First-principles data

Calculations on an H atom (of a hydroxyl; nearest O at 0.980 and 1.81 Å; its O has In at 2.12 Å (which has 6 O), In at 2.14 Å (6 O)) at interstitial H (charge +1; as a hydroxyl; nearest metals Ga at 2.5 Å, Ga at 2.5 Å, In at 2.7 Å, In at 2.7 Å and In at 3.0 Å) in a-InGaZnO4 (cooling rate 3 K/ps) with r2SCAN meta-GGA (remark: such values missed their lab check, which had only other elements; a learned potential made the glass) yield a ²H quadrupole coupling constant C_Q of 0.243 MHz and an EFG tensor asymmetry of 0.05.
Calculations on an H atom (neighbours Ga at 1.54 Å (which has 3 O), In at 1.94 Å (5 O); nearest O at 2.50 and 2.62 Å; H at 2.02 Å) at an O vacancy holding two H (charge 0; as two H on metals; the missing O was bonded to 1 In and 2 Ga; nearest metals Ga at 1.9 Å, Ga at 2.0 Å, In at 2.3 Å, In at 3.2 Å and Ga at 3.2 Å) in amorphous In-Ga oxide (In:Ga = 3:1) with r2SCAN meta-GGA (remark: such values missed their lab check, which had only other elements; a learned potential made the glass) yield a ²H quadrupole coupling constant C_Q of 0.106 MHz and an EFG tensor asymmetry of 0.07.
Calculations on an H atom (of a hydroxyl; nearest O at 1.002 and 1.57 Å; its O has Ga at 1.90 Å (which has 4 O), Ga at 1.90 Å (4 O)) at an O vacancy holding two H (charge +2; as one H on metal and a hydroxyl; the missing O was bonded to 1 In and 2 Ga; nearest metals In at 2.0 Å, Ga at 2.2 Å, Ga at 2.2 Å, Ga at 3.2 Å and In at 3.3 Å) in a-In-Ga-O (cation ratio In:Ga = 1:1) with LAK on r²SCAN geometries (remark: such values missed their lab check, which had only other elements; a learned potential made the glass; the structure isn't a minimum in HSE06) yield a ²H quadrupole coupling constant C_Q of 0.187 MHz and an EFG tensor asymmetry of 0.07.
Calculations on an H atom (neighbours Zn at 1.76 Å (which has 3 O), In at 1.83 Å (5 O); nearest O at 2.40 and 2.57 Å) at interstitial H (charge -1; as H on metal; nearest metals Zn at 1.8 Å, In at 1.8 Å, Ga at 2.6 Å, Zn at 2.9 Å and Zn at 3.0 Å) in In-Ga-Zn oxide (amorphous, 1:3:2 metal atomic ratio) with r2SCAN meta-GGA (remark: such values missed their lab check, which had only other elements; a learned potential made the glass; usually not the lowest form at this charge) yield a ²H quadrupole coupling constant C_Q of 0.056 MHz and an EFG tensor asymmetry of 0.22.